Simulation summary

r2SCAN + spin-orbit coupling gives electrons in Sb2Se3 (space group P21/m) (remark: The undoped crystal's own electrons and holes change the coefficient by 10 μV/K or more up to 10¹⁹ per cm³ at 600 K and up to 10¹⁹ at 900 K, and the second set's often at heavier doping and lower temperature too. Those values, of which some even have their sign reversed, hang on the gap, and on giving electrons and holes the same relaxation time. r2SCAN usually makes a gap too narrow. HSE06 gives these bands a gap of 0.42 eV) a maximum PF/τ at 300 K with a Seebeck coefficient of at least 100 μV/K in magnitude of 1.9 ×10¹⁰ W/(m K² s). PBEsol + spin-orbit coupling predicts that cuprostibite (dicopper antimonide) has a SC transition temperature (mu star = 0.10) of 0.10 K and a SC transition temperature (mu star = 0.16) of 0.00 K.